{"compound": "CaMg(TeO3)2", "space_group": "C2/c, No. 15", "method": "r2SCAN", "Froehlich coupling parameter of the electron polaron": 5.30, "electron-polaron binding energy Eb [meV]": 263, "Fröhlich electron-phonon coupling parameter for holes": 4.91, "hole polaron binding energy [meV]": 245, "mean energy of the longitudinal polar phonons [meV]": 46}